{"compound": "otherwise clean Si0.5Ge0.5(001)(2×1) of an unrelaxed epilayer lattice-locked to silicon, −2.0% biaxial strain", "system": "reaction GaCH3* → Ga* + CH3* (decomposition of an adsorbed fragment; the group's CH3 moves to a surface Ge atom that is two bonds from its site) bridging the two atoms of one dimer (Si and Si), in-plane supercell area 2.36 nm²", "method": "r²SCAN+rVV10", "remark": "one random arrangement of the alloy; the surface rearranged as it relaxed", "ZPVE correction to the barrier height, referenced to the path's starting point [eV]": -0.04}